DFT results

- monoclinic Ga2O3, aluminum substitutional on gallium complexed with a silicon substitutional on gallium, Ga site (6 × O, 1.94–2.07 Å) + Ga site (4 × O, 1.84–1.87 Å), q = +1: r2SCAN (remark: such values missed their lab check) initial-state O 1s core-level shift ΔE_B with respect to the perfect crystal for the atom at 0.9 Å from the defect centre 0.32 eV, initial-state contribution to the O 1s XPS binding-energy shift from the pristine crystal, averaged over 2 atoms 2.1 Å from the defect centre 0.07 eV, initial-state O 1s core-level shift ΔE_B with respect to the perfect crystal for the atom at 2.2 Å from the defect centre 0.70 eV, oxygen 1s initial-state chemical shift in binding energy, referenced to the perfect lattice and averaged over the 2 atoms in the lower-valued of 2 distinct sets lying 2.8 Å from the centre of the defect 0.30 eV, initial-state ΔE_B(O 1s) w.r.t. perfect crystal (avg. of 2 atoms at r = 2.8 Å from defect center, higher-valued of 2 site types at this r) 0.85 eV, initial-state O 1s ΔBE referenced to the defect-free host (1 atom, distance to defect center 3.5 Å, algebraic minimum over 2 nonequivalent sites at that distance) 0.12 eV
- a 5-layer stack of H-MoTe2 in AbA CaC AbA CaC AbA stacking, sites lettered from the bottom, anions in capitals: HSE06 on r2SCAN+rVV10 geometries (remark: not checked against measurements) valence-band maximum (VBM) at Γ vs. vacuum above the slab -5.165 eV, layer-projected weight of the valence band maximum (VBM) on layer 1 from the bottom 5 %, layer-projected weight of the valence band maximum (VBM) on layer 2 from the bottom 24 %, layer-projected weight of the valence band maximum (VBM) on layer 3 from the bottom 42 %, layer-projected weight of the valence band maximum (VBM) on layer 4 from the bottom 24 %, layer-projected weight of the valence band maximum (VBM) on layer 5 from the bottom 5 %
- SiOCH, modeled as methylated amorphous SiO2 with 2.8 Si-CH3 and 1.4 OH per nm², reaction O-H* + Si2H6 → O-SiH3* + SiH4, in-plane cell area 1.45 nm², pressure of the gas 10 Pa: transition-state theory on HSE06-D3(BJ)//r2SCAN+rVV10 (remark: r2SCAN+rVV10 missed its lab check on sticking probabilities; one patch of a glass that a learned potential made; the slab may have a lower form; with estimated vibrations) log10 of the rate constant from the adsorbed state in s⁻¹ at 250 °C -5.9
- ligand dissociation step Al[MeC(NiPr)2]I2* → AlI2* + MeC(NiPr)2* on the Al/Co-terminated (110) facet of CoAl, iPr-amd: N,N'-diisopropylacetamidinate: rev-vdW-DF2 (remark: this method missed its lab check; an adsorbate has partly split; only an estimate, as no saddle converged; further bonds break past the saddle) forward activation barrier from the adsorbed reactant 3.51 eV